Simulation summary

PBEsol on HSE06 geometries run on monoclinic HfO2 (No. 14), fluorine–niobium complex (F_i–Nb_Hf), charge -1, spin 1/2, about C1 symmetry, nucleus: O with 1 Nb at 2.02 Å and 2 Hf at 2.08 to 2.13 Å, 2.02 Å from the atom with the most spin finished: isotropic hyperfine parameter a for ¹⁷O = 3.42 MHz, anisotropic part b of the ¹⁷O hyperfine interaction (A∥ = a_iso + 2b) = -3.31 MHz, ¹⁷O quadrupolar coupling constant C_Q = -1.94 MHz, local spin population from Voronoi analysis = 0.024 electrons